DFT results

## La<sub>2</sub>YIn<sub>3</sub>Se<sub>6</sub> (C2/m)
HSE06 results
formation energy: -1.5 eV atom⁻¹

## YRhPdZn (F-43m)
LDA results
remark: doubtful: it includes the strain energy of another functional's geometry
formation energy: -0.7 eV atom⁻¹

## ordered W<sub>0.5</sub>Mo<sub>0.5</sub>Si (P4mm)
optB86b-vdW results
remark: doubtful: it includes the strain energy of another functional's geometry
formation energy: -0.3 eV atom⁻¹

## Ti2Ni2CuAl5 (P4/mbm)
MACE-MPA-0 (machine-learned potential) results
formation energy: -0.4 eV atom⁻¹

## LaCuCoP<sub>2</sub> (I-4m2)
PBEsol results
formation energy: -0.9 eV atom⁻¹

## CaAuIn (Pnma)
LDA results
remark: doubtful: it includes the strain energy of another functional's geometry
formation energy: -0.7 eV atom⁻¹

## Fe<sub>2</sub>Co<sub>3</sub>Pd<sub>3</sub> (P3m1)
SevenNet-0 (machine-learned potential) results
formation energy: 0.1 eV atom⁻¹

## MgLa<sub>3</sub>Y<sub>2</sub> (P4/mmm)
BLYP results
remark: doubtful: it includes the strain energy of another functional's geometry
formation energy: 0.0 eV atom⁻¹

## Ti<sub>3</sub>Nb<sub>2</sub>MoSi<sub>2</sub> (C2)
r2SCAN results
formation energy: -0.5 eV atom⁻¹

## ordered LaIn<sub>0.5</sub>Ga<sub>0.5</sub> (Fm-3m)
HSE06 results
remark: doubtful: it includes the strain energy of another functional's geometry
formation energy: -0.6 eV atom⁻¹

## Zr<sub>2</sub>Ti<sub>2</sub>Te<sub>3</sub>Se<sub>4</sub>S (Pm)
r²SCAN+rVV10 results
remark: doubtful: it includes the strain energy of another functional's geometry
formation energy: -1.3 eV atom⁻¹

## Ti<sub>3</sub>SnC (P4/mbm)
r2SCAN results
formation energy: -0.7 eV atom⁻¹

## PdPt<sub>3</sub>Au<sub>2</sub>Zn<sub>2</sub> (I4mm)
SG4 results
remark: doubtful: it includes the strain energy of another functional's geometry
formation energy: -0.3 eV atom⁻¹

## Ba<sub>4</sub>MgCuGe<sub>4</sub>O<sub>14</sub> (P-4)
r2SCAN results
formation energy: -2.4 eV atom⁻¹

## Zr<sub>4</sub>I<sub>8</sub>BrCl<sub>3</sub> (Cm)
rev-vdW-DF2 results
formation energy: -1.5 eV atom⁻¹

## TiMo<sub>5</sub>PtAl (Pmm2)
PBEsol results
formation energy: -0.3 eV atom⁻¹